Simulation summary

We ran PBE0-D3(BJ)//ωB97X-D3(BJ) on the dissociation of HfCl(OH)<sub>3</sub> into Hf(OH)<sub>3</sub> and Cl in the gas phase (remark: not checked against measurements) and found that its D_0 is 5.30 eV.
When vacant Mo site in freestanding monolayer MoSi<sub>2</sub>N<sub>4</sub> is calculated with dielectric-dependent range-separated hybrid r2SCAN (remark: such values missed their lab check), the (0/-) level relative to the valence band maximum is 1.46 eV, the (0/-) level's depth below the conduction band minimum is 1.39 eV, the (0/-1) charge transition level relative to the vacuum level is -4.57 eV, the (-/2-) level relative to the valence band maximum is 2.36 eV, the (-/2-) level's depth below the conduction band minimum is 0.49 eV and the (-1/-2) charge transition level relative to the vacuum level is -3.67 eV.
We ran r2SCAN on tetragonal Hf<sub>0.5</sub>Zr<sub>0.5</sub>O<sub>2</sub>:Ca,W (P42/nmc, 6.25% Ca and 6.25% W relative to all cations) (fully relaxed Hf<sub>14</sub>Zr<sub>14</sub>Ca<sub>2</sub>W<sub>2</sub>O<sub>64</sub> supercell, one special quasi-random structure) (remark: the same calculation in r2SCAN+rVV10 missed its lab check; the tetragonal cell is distorted, and is tetragonal only on average) and found that its energy relative to the polar orthorhombic Pca2_1 phase is 4.6 meV per formula unit.
We ran CCSD(T)//ωB97X-D3(BJ) on the gas-phase ion-pair formation e⁻ + SeH(tBu) → Se(tBu)⁺ + H⁻ + e⁻ (remark: not checked against measurements) and found that its thermodynamic threshold energy at 0 K is 10.94 eV.
When CH<sub>2</sub>CCHCCH* → CH<sub>2</sub>CCHCC* + H* on Al/Rh-terminated RhAl(110) is calculated with harmonic transition-state theory on optB88-vdW//rev-vdW-DF2 (remark: the same calculation in rev-vdW-DF2 missed its lab check on barriers), the log10(k<sub>f</sub>/s⁻¹) at 200 °C is 2.3, the log10(k<sub>f</sub>/s⁻¹) at 300 °C is 4.2, the log10(k<sub>f</sub>/s⁻¹) at 400 °C is 5.6, the log10 k<sub>b</sub> (s⁻¹ per site, unit coverages) at 300 °C is 7.2 and the reactive sticking coefficient at 300 °C (log10) is 0.0.
We ran PBEsol (partly with r2SCAN force constants) + T-matrix and Boltzmann transport on a P interstitial (P<sub>i</sub>) in 4H-SiC (P6<sub>3</sub>mc) (4H host, 1×10²⁰ defects per cm³ in charge state +1, scattering by free electrons and holes omitted) (remark: the same calculation in r2SCAN missed its lab check on dopants that give free carriers; the defect's scattering is probably a little low; from a small supercell, whose images affect the defect strongly) and found that its lattice thermal conductivity perpendicular to the c axis at 300 K is 151 W/(m K) and its c-axis lattice thermal conductivity κ<sub>L</sub> at 300 K is 135 W/(m K).
We ran scalar-relativistic Hartree-Fock on an isolated pair of neutral As and Pt atoms (lowest electronic state found, spin-unrestricted) (remark: unlike r2SCAN's) and found that its N↑ − N↓ at 1.2 Å separation is 3 and its N↑ − N↓ at 1.3 Å separation is 3.
When a Zn atom (bonded to 5 O; 2.79 Å from the defect) at an O vacancy holding one H (charge -1; as H on metal; the missing O was bonded to 2 Ga and 1 Zn; nearest metals Zn at 1.7 Å, Ga at 1.8 Å, Ga at 2.6 Å, Zn at 2.9 Å and In at 3.2 Å) in amorphous InGaZnO_x (In/Ga/Zn molar ratio 2/1/2) is calculated with r2SCAN (remark: such values missed their lab check; a learned potential made the glass; it may ionize in a larger cell; metals trap two of the electrons, and in HSE06 such forms are almost never as stable as charge +1; includes a lasting rearrangement of the glass), the ⁶⁷Zn quadrupolar coupling constant C_Q is 7.4 MHz and the electric field gradient asymmetry parameter is 0.40.
When Ga–O bond cleavage in Ga(OH)F(H<sub>2</sub>O)-OGa(OH)<sub>2</sub>(H<sub>2</sub>O) (a cluster model of Ga<sub>2</sub>O<sub>3</sub>) by HCl in aqueous solution (3 additional explicit water molecules, 1 M preassociated etchant, incoming ligand binds to the metal first) is calculated with r2SCAN-D4/SMD//B3LYP-D4 (remark: this method missed its lab check; includes the metal's uptake of water; the metal may hold too few waters; forms with a further bridge, which can be much lower, were left out), the ΔG(separated reactants → reactant complex) at 25 °C is -46.3 kJ/mol, the activation free energy from the separated reactants to the first transition state (Ga–Cl bond formation) at 25 °C is -17.4 kJ/mol, the Gibbs free energy change from the separated reactants to the bond-intact intermediate bearing a new non-water ligand on the metal center at 25 °C is -53.6 kJ/mol, the ΔG<sub>TS2</sub> relative to the free reactants (Ga-O breaking, T = 25 °C) is -13.3 kJ/mol and the Gibbs free energy change from the separated reactants to the product complex at 25 °C is -41.4 kJ/mol.
We ran RPBE on rescaled rev-vdW-DF2 geometries on one gallium atom incorporated on the titanium sublattice of Al<sub>3</sub>Ti at 1.3 Å below the aluminum-terminated (110) face (Ga displaced from the lattice site after relaxation) (remark: the same calculation in rev-vdW-DF2 missed its lab check on pure metals) and found that its Ga-on-Ti defect formation energy E<sub>f</sub> (chemical potentials: gas-phase GaH<sub>3</sub> − 3/2 H<sub>2</sub> for Ga, elemental solid for Ti) is 0.48 eV and its solute segregation energy (zero at the corresponding site 4.0 Å deep, negative where this site is more stable) is -0.09 eV.
We ran r2SCAN+rVV10 on a C atom (in a molecule with no bond to the surface; bonded to 3 H and C) of intact adsorbed EtOH on hydroxylated α-Al2O3(0001), with 15.3 bridging OH per nm² (coverage 0.73 per nm²) and found that its interatomic distance between bonded C and H atoms is 1.09 Å, its bond distance R(C–C) is 1.52 Å and its perpendicular height above the outermost heavy atom of the adsorbate-free substrate is 3.3 Å.
When an O atom (neighbours Ga at 1.84 Å (which has 4 O), Zn at 2.04 Å (4 O), Zn at 2.06 Å (4 O), In at 2.20 Å (6 O); 3.68 Å from the defect) at an O vacancy (charge +2; the missing O was bonded to 2 In, 1 Ga and 1 Zn; nearest metals In at 2.0 Å, Zn at 2.2 Å, Ga at 2.3 Å, In at 2.7 Å and Zn at 3.3 Å) in amorphous In-Ga-Zn oxide (In:Ga:Zn = 1:3:6) is calculated with LAK with a full core hole on r2SCAN geometries (remark: such values missed their lab check; a learned potential made the glass; includes a lasting rearrangement of the glass), the O K-edge XANES onset shift (same atom, with defect minus without) is 0.03 eV and the shift of the intensity-weighted mean energy of the O K-edge absorption vs. the same atom with the defect absent is 0.21 eV.
When AlCl3 adsorbed on Si(111), with one F on each top Si atom (coverage 0.87 per nm², intact) is calculated with HSE06-D3//r2SCAN+rVV10 (remark: not checked against measurements; an idealized termination), the adsorption energy E<sub>ads</sub>, with ½ E(Al<sub>2</sub>Cl<sub>6</sub>) as the adsorbate reference is 0.07 eV.
We ran RPBE ΔSCF on r2SCAN+rVV10 geometries on an O atom (bonded to H and C, and to Ir of the surface) of intact adsorbed CF3COOH on Ir(111) surface with a 1/4 ML (2×2) oxygen overlayer in fcc hollow sites (adsorbed at a surface density of 0.98 × 10¹⁴ per cm²) (remark: not checked against measurements; at best metastable, as a reacted form is lower; a bond of the surface opens) and found that its O 1s BE shift (adsorbate-free surface WF added, ref. O bound to H and C in CF<sub>3</sub>COOH gas) is -4.23 eV.
When an O atom (neighbours Ga at 1.81 Å (which has 4 O), Ga at 1.85 Å (3 O), Ga at 1.92 Å (5 O); 3.21 Å from the defect) at an O vacancy (charge +1; the missing O was bonded to 2 Ga and 2 Zn; nearest metals Ga at 1.7 Å, Zn at 2.0 Å, Ga at 2.5 Å, Zn at 2.7 Å and Zn at 2.9 Å) in amorphous Ga-Zn oxide (Ga:Zn = 1:1) is calculated with HSE06 on r2SCAN geometries (remark: a learned potential made the glass; this form is never the stable one in HSE06), the s-channel spin population in the atom's projector augmented-wave sphere is 0.003 electrons and the n<sub>p</sub>↑ − n<sub>p</sub>↓ within the atomic PAW sphere is 0.043 electrons.
We ran r2SCAN ΔSCF on r2SCAN+rVV10 geometries on a C atom (bonded to 2 H and C, and to 2 Mo of the surface) of intact adsorbed C2H4 on adsorbate-free Mo (110) facet (adsorbed at a surface density of 0.89 × 10¹⁴ per cm²) (remark: at best metastable, as a reacted form is lower) and found that its Fermi-referenced C 1s XPS binding energy calibrated to a single measured peak is 283.95 eV.